1. InGaP2(100) [zincblende (110)]/PbS(100) interface: r2SCAN+rVV10 work of interfacial separation 0.459 J/m^2, shortest interatomic distance across the interface 2.74 Å, dipole-induced potential shift at the interface 0.929 eV
2. I4/mmm TiAl3(112) on Fm-3m Au(110), fit 4: r2SCAN+rVV10 work of interfacial separation 2.79 J/m^2, shortest interatomic distance across the interface 2.39 Å, work function of the film minus that of the substrate -0.773 eV
3. B6O(10-11)/MgSe(100) interface: r2SCAN+rVV10 work of interfacial separation 1.61 J/m^2, shortest interatomic distance across the interface 1.98 Å, dipole-induced potential shift at the interface 2.17 eV
4. Rh(001) on HfO2(111) (baddeleyite structure): r2SCAN+rVV10 (remark: this method failed a lab check: a work of adhesion's change between two substrates) work of separation (WoS) 1.66 J/m^2, W_adh (upper limit 2 × metal surface energy) 1.66 J/m^2, equilibrium contact angle 117 deg
5. Mg2Sn(111)/K2MgH4(001) interface: r2SCAN+rVV10 work of interfacial separation 0.497 J/m^2, shortest interatomic distance across the interface 2.09 Å, dipole-induced potential shift at the interface 2.25 eV
6. CuAlSe2(103)/SrMg2As2(10-11) interface: r2SCAN+rVV10 work of interfacial separation 0.600 J/m^2, shortest interatomic distance across the interface 2.33 Å, dipole-induced potential shift at the interface 0.694 eV
7. Cu3Au(100)/TiN(100) interface: r2SCAN+rVV10 work of interfacial separation 1.98 J/m^2, shortest interatomic distance across the interface 1.98 Å, work function of the film minus that of the substrate 1.68 eV
8. Au(100)/ScF3(100) interface: r2SCAN+rVV10 (remark: this method failed a lab check: work of separation) work of interfacial separation 0.297 J/m^2
9. Ca5P3O12F(0001)/rhombohedral MoS2(0001) interface: r2SCAN+rVV10 work of interfacial separation 0.296 J/m^2, shortest interatomic distance across the interface 2.91 Å, dipole-induced potential shift at the interface -0.117 eV
10. Bi(0001)/BaMoO3(110) interface: r2SCAN+rVV10 work of interfacial separation 0.455 J/m^2, shortest interatomic distance across the interface 3.09 Å, work function of the film minus that of the substrate 0.758 eV
11. I4/mmm Ba2ZrS4(001) on Fd-3m Ge(111): r2SCAN+rVV10 work of interfacial separation 0.831 J/m^2, shortest interatomic distance across the interface 2.32 Å, dipole-induced potential shift at the interface -1.86 eV
12. InP(110)/orthorhombic BaTiO3(100) interface, lattice match 2: r2SCAN+rVV10 work of interfacial separation 0.759 J/m^2, shortest interatomic distance across the interface 2.25 Å, dipole-induced potential shift at the interface 0.141 eV